Calculated properties

BaY2S2 in I4/mmm by SCAN => calculated Eg 0.00 eV